When the GeBr₃ + I channel of gas-phase GeBr₃I dissociation is calculated with B2GP-PLYP-D3(BJ)//ωB97X-D3(BJ) (remark: not checked against measurements), the energy required to break the bond at T = 0 K is 2.45 eV. We ran HSE06 on r2SCAN geometries on an O atom (bonded to 2 In, 1 Ga and 1 Zn; 3.87 Å from the defect) at interstitial H (charge -1; as a hydroxyl; nearest metals Zn at 2.4 Å, Zn at 2.5 Å, In at 2.6 Å, In at 2.6 Å and In at 2.7 Å) in a-In–Ga–Zn–O with cation ratio In:Ga:Zn = 2:1:3 (remark: such values missed their lab check; a learned potential made the glass; metals trap two of the electrons, and in HSE06 such forms are almost never as stable as charge +1; includes a lasting rearrangement of the glass) and found that its ¹⁷O C_Q is -1.32 MHz. When S-substitutional O in freestanding ML 1T-PtS₂ is calculated with rev-vdW-DF2, the most stable charge state for EF at midgap is 0.00 e. We ran r2SCAN + Landauer transport on interstitial F at the Σ3 (112)[1-10] symmetric tilt grain boundary in CsCl-type NiAl (2.49 solute atoms per nm²) (remark: this method missed its lab check on pure metals' clean boundaries; the solute changed the boundary's structure; may not be converged) and found that its RA_doped − RA_clean is 0.149 fΩ m², its ASR (area-specific resistance) is 0.440 fΩ m², its electron reflection coefficient R (mean) is 31.5 % and its Landauer conductance per unit cross-sectional area is 0.7168 ×10¹⁵ S/m². When the ligand transfer F* + Al(CH3)3 → CH3* + AlF(CH3)2, which hands CH3 to a top La atom (originally bonded to 9 F) on LaF₃ (0001) (1.33 nm² surface cell) is calculated with ωB97M-V//r2SCAN+rVV10 (remark: r2SCAN+rVV10 missed its lab check on barriers; a higher saddle may lie on the way; a lower path may exist), the energy barrier from the adsorbed state is 1.65 eV, the energy of the TS referenced to the separated reactants is 0.10 eV and the barrier for the reverse step, starting from the adsorbed products is 0.37 eV. We ran scalar-relativistic r2SCAN on the Si + Cu system (two neutral atoms in free space) (lowest electronic state found, head-on collision, vs. center-of-mass energy) (remark: not checked against measurements) and found that its closest-approach distance at 1 eV is 1.607 angstrom, its closest-approach distance at 3 eV is 1.522 angstrom, its closest-approach distance at 10 eV is 1.340 angstrom, its closest-approach distance at 30 eV is 1.119 angstrom, its closest-approach distance at 100 eV is 0.879 angstrom and its closest-approach distance at 300 eV is 0.680 angstrom. When antipolar orthorhombic (Pbca) ZrO2 with Ca on 3.12% of the cation sites and compensating vacancies on 1.56% of the O sites (clamped to the polar phase's (001) plane at +2% biaxial strain, in its own lowest orientation, one quasi-random Zr31CaO63 cell) is calculated with HSE06 on r2SCAN+rVV10 geometries (remark: not checked against measurements), the calculated band gap Eg (counting any defect levels) is 5.30 eV. We ran DFT-LDA on wz-ZnO with a cation-site Ca concentration of 8.33% ((0001) film, in-plane biaxial strain +1%, a single quasi-random Zn₄₄Ca₄O₄₈ configuration) (remark: the same calculation in r2SCAN+rVV10 missed its lab check) and found that its ε∞ perpendicular to c is 4.74 and its optical dielectric constant along the c-axis is 4.78.